Compound; System; Method; Remark; Reaction threshold energy from thermochemistry at 0 K [eV]
gas-phase ion-pair formation e⁻ + LaCl2(NMe2) → LaCl(NMe2)⁺ + Cl⁻ + e⁻; -; ωB97M-V//ωB97X-D3(BJ); not checked against measurements; 6.93
H⁻ formation from gaseous SiHCl2I by electron-induced ion-pair dissociation, leaving SiCl2I⁺; -; CCSD(T)//ωB97X-D3(BJ); not checked against measurements; 10.64
the gas-phase dissociative electron attachment e⁻ + RuH2(PF3)2 → RuH(PF3)2⁻ + H; -; ωB97M-V//ωB97X-D3(BJ); not checked against measurements; 0.84
gas-phase EI fragmentation pathway CH2NH2 + e⁻ → [NH2]⁺ + CH2 + 2e⁻; parent molecule: aminomethyl radical; B2GP-PLYP-D3(BJ)//ωB97X-D3(BJ); not checked against measurements; 15.38
gas-phase DEA reaction SnCl2Br + e⁻ → SnClBr⁻ + Cl; -; CCSD(T)//ωB97X-D3(BJ); not checked against measurements; 0.17
the gas-phase ion-pair formation e⁻ + Ru(allyl)(cod) → Ru(cod)⁺ + allyl⁻ + e⁻; cod: 1,5-cyclooctadiene; r2SCAN-D4//ωB97X-D3(BJ); not checked against measurements; 8.50
dissociative electron attachment to gas-phase RhCl(PF3) producing RhCl⁻ and PF3; -; r2SCAN-D4//ωB97X-D3(BJ); "not checked against measurements; a ground state's spin is unsure"; 0.51
CrO2⁺ + Br + 2e⁻ channel in electron ionization of gaseous CrO2Br; -; r2SCAN-D4//ωB97X-D3(BJ); not checked against measurements; 13.00